First-principles data

r2SCAN run on manganese titanium sulfide MnTi3S6 (R-3, no. 148) finished: d_NN(Ti–S) = 2.43 Å, d_NN(Mn–S) = 2.51 Å
HSE06 run on lead platinum oxide PbPtO2 (Imma, no. 74) finished: theoretical E_gap = 0.9 eV
r2SCAN run on lanthanum iridium gallium nitride LaIrGaN (P4/nmm, no. 129) finished: bare conduction-electron plasma energy E_p = 3.21 eV, minimum unscreened plasma energy over polarizations = 2.20 eV, lowest plasmon frequency = 1.79 eV, width of the transparent region above the plasmon frequency = 0.00 eV, fraction of incident sunlight absorbed by an opaque specimen = 52 %, visible light transmission (VLT) through a 10 nm film = 46 %
r2SCAN run on V2AuAl (I4/mmm) finished: enthalpy of formation = -0.4 eV atom⁻¹